Calculated properties

We ran HSE06 on a tetragonal IrNi<sub>4</sub>(110) slab (I4/m) (11.9 Å thick film) and found that its density of electronic states g(E) within roughly 0.2 eV on either side of the Fermi level is 0.225 states/eV per atom, its spin polarisation near the Fermi level is 3.26 % and its max. atomic spin moment m<sub>s</sub> is 1.123 μ_B.